First-principles data

HgZnI4 (P21/m) by vdW-DF-cx -> atomic volume 38 Å³ per atom
monoclinic KSn₂Se₄ (Cm) by r2SCAN+rVV10 -> atomic volume 32 Å³ per atom